- Ge2S3Sc2Se2 (P3m1): DFT-LDA hole effective mass mh* harmonically averaged over directions 0.611 m₀, Voigt–Reuss–Hill shear modulus 28.00 GPa, VRH Young's modulus 70.73 GPa, maximum zone-centre vibrational frequency of the computational cell 340.2 cm^-1
- ordered In0.8Al0.2P0.4As0.6 (C2): GGA-PBEsol hole effective mass mh* harmonically averaged over directions 0.088 m₀, Voigt–Reuss–Hill shear modulus 31.53 GPa, VRH Young's modulus 81.33 GPa, Poisson's ratio from the Hill-averaged bulk and shear moduli 0.290, Vickers hardness predicted by an empirical model 4.761 GPa
- AlAs6Ga2In3 (P1): LAK hole effective mass mh* harmonically averaged over directions 0.162 m₀
- ordered Sc1.5Al1.5BN4 (Pm): r²SCAN hole effective mass mh* harmonically averaged over directions 1.392 m₀
- ordered AlTe0.375Se0.375S0.25 (Pm): DFT-LDA hole effective mass mh* harmonically averaged over directions 0.331 m₀
- CLi4N3PSi (Amm2): r²SCAN (remark: doubtful) hole effective mass mh* harmonically averaged over directions 0.907 m₀
- ordered Mg0.4Cd0.4Hg0.2Se (C2): r²SCAN hole effective mass mh* harmonically averaged over directions 0.407 m₀
- Cu4OS (P-43m): DFT-LDA hole effective mass mh* harmonically averaged over directions 0.349 m₀
- ordered YScAl0.5In1.5N4 (P2): DFT-LDA hole effective mass mh* harmonically averaged over directions 0.637 m₀
- AlGaN3Y (Cc): GGA-PBEsol hole effective mass mh* harmonically averaged over directions 1.258 m₀, ΔH_mix relative to YAl2N3 (Cmc21) and YGa2N3 (Cmc21) 1.397 meV/atom
- BaO6SnSrTi (Pmmm): LAK hole effective mass mh* harmonically averaged over directions 1.105 m₀
- ClLi4P (R-3m): LAK (remark: doubtful) hole effective mass mh* harmonically averaged over directions 0.602 m₀
- ordered Na1.25Li0.75O (P-43m): mBJ (remark: doubtful) hole effective mass mh* harmonically averaged over directions 3.106 m₀
- HfSiC2 (P3m1): GGA-PBEsol hole effective mass mh* harmonically averaged over directions 0.793 m₀
- CdHgMgTe3 (Imm2): GGA-PBEsol hole effective mass mh* harmonically averaged over directions 0.164 m₀, Voigt–Reuss–Hill shear modulus 13.15 GPa, VRH Young's modulus 35.52 GPa, Poisson's ratio from the Hill-averaged bulk and shear moduli 0.351, longitudinal sound velocity vl (polycrystalline) 3.127 km/s
- STeW (R3m): PBE+D3(BJ) hole effective mass mh* harmonically averaged over directions 0.767 m₀